First-principles data

BiSbSe$_3$, atomically thin sheet by LDA => valence band maximum below the vacuum level 5.8 eV
Ge2Bi2Se5, sheet, +0.5% biaxial strain in its plane by mTASK => valence band maximum below the vacuum level 5.5 eV
ordered GeSe$_{0.5}$Te$_{0.5}$, atomically thin sheet by r²SCAN => valence band maximum below the vacuum level 4.4 eV
GaB3N2P2, sheet, +2% uniaxial strain in its plane, at right angles to a shortest lattice vector, other dimensions held by LDA (remark: doubtful) => valence band maximum below the vacuum level 5.4 eV
CoCrS2Br2, sheet, -2% uniaxial strain along a shortest lattice vector by GGA-PBEsol => valence band maximum below the vacuum level 5.6 eV
PbFI, atomically thin sheet by rMS-RPBEl => valence band maximum below the vacuum level 6.5 eV
ordered SnSe$_{0.5}$Te$_{0.5}$, atomically thin sheet by MS2 => valence band maximum below the vacuum level 4.1 eV
aluminum selenide (AlSe), atomically thin sheet, biaxially strained in plane by -2% by r²SCAN => valence band maximum below the vacuum level 6.1 eV
B$_2$NSb, atomically thin sheet by r²SCAN => valence band maximum below the vacuum level 4.7 eV
CeNI, atomically thin sheet by GGA-PBEsol => valence band maximum below the vacuum level 6.0 eV